First-principles data

formula	symmetry	case	method	remark	formation energy [eV]
In3GaSe2S2	Cm	neutral In vacancy (next to 1 In, 2 S and 1 Se), 24-atom cell, from the pure elements	optB86b-vdW	doubtful: it includes the strain energy of another functional's geometry	3.21